Computed values

formula & symmetry & case & method & remark & CBM effective mass [m₀] \\
\hline
C$_{6}$H$_{12}$Se$_{2}$ & P$\bar{1}$ & external pressure of 2 GPa & TASK & - & 2.64 \\
CaO$_{7}$Si$_{2}$Zr & C2 & - & vdW-DF & - & 2.45 \\
C$_{12}$H$_{16}$CdN$_{2}$O$_{8}$ & C2/m & external pressure of 6 GPa & r2SCAN+D3(BJ)-ATM & - & 1.50 \\
C4Cl6 & C2/m & - & HSE06+D3 & - & 1.80 \\
BiCuO$_{8}$W$_{2}$ & P1 & external pressure of 5 GPa & DFT (PBEsol) & doubtful & 1.39 \\
C$_{4}$Se$_{6}$ & P2$_{1}$/c & external pressure of 4 GPa & SG4 & doubtful & 1.13 \\
orthophosphoric acid & Cm & external pressure of 4 GPa & r2SCAN+D3(BJ) & - & 0.48 \\
YBiC3N6 & Cm & - & r2SCAN meta-GGA & doubtful & 0.79 \\
Al6As5Sb & P3m1 & - & DFT-LDA & - & 0.36 \\
Al$_{3}$As$_{3}$In$_{2}$Sb$_{2}$ & Imm2 & +1.5% (001) biaxial strain & r2SCAN meta-GGA & - & 0.08 \\
Bi$_{2}$NiRuTi$_{2}$ & I$\bar{4}$2d & - & r2SCAN+SOC & - & 0.97 \\
lead(II) carbonate & Pmmn & - & DFT (PBEsol) & - & 1.73 \\
BiCa$_{2}$NbO$_{6}$ & C2/m & -3% [010] uniaxial strain, lateral dimensions fixed & GLLB-SC & doubtful & 0.63 \\
GaAl3BP5 & R3m & +1% biaxial strain in the (10-10) plane, other dimensions held & r2SCAN meta-GGA & - & 0.20 \\
C3H7NO2 & P-1 & - & rVV10 & doubtful: two programs disagree under rVV10 & 1.82 \\
PbMgS2 & P3m1 & at 8 GPa & DFT (PBEsol) & - & 0.46 \\